Simulation summary

formula  space group  system  functional  result
AlGeO3  P-31m, no. 162  CB electrons  r2SCAN+SOC  S at carrier concentration 1e+18 cm⁻³ and T = 900 K -534 μV/K; S at carrier concentration 1e+19 cm⁻³ and T = 900 K -338 μV/K; S at carrier concentration 1e+20 cm⁻³ and T = 900 K -158 μV/K
YScO3  Pnma  holes  HSE06+SOC  S at carrier concentration 1e+18 cm⁻³ and T = 900 K 767 μV/K; S at carrier concentration 1e+19 cm⁻³ and T = 900 K 569 μV/K; S at carrier concentration 1e+20 cm⁻³ and T = 900 K 373 μV/K; S at carrier concentration 1e+21 cm⁻³ and T = 900 K 194 μV/K
KBe2(BO3)F2  R-3c, no. 167  p-type conduction  HSE06+SOC  S at carrier concentration 1e+18 cm⁻³ and T = 900 K 822 μV/K; S at carrier concentration 1e+19 cm⁻³ and T = 900 K 623 μV/K; S at carrier concentration 1e+20 cm⁻³ and T = 900 K 425 μV/K; S at carrier concentration 1e+21 cm⁻³ and T = 900 K 228 μV/K
BiGeTe3  C2/m  electrons  HSE06+SOC  S at carrier concentration 1e+18 cm⁻³ and T = 900 K -41 μV/K; S at carrier concentration 1e+19 cm⁻³ and T = 900 K -44 μV/K; S at carrier concentration 1e+20 cm⁻³ and T = 900 K -71 μV/K; S at carrier concentration 1e+21 cm⁻³ and T = 900 K -53 μV/K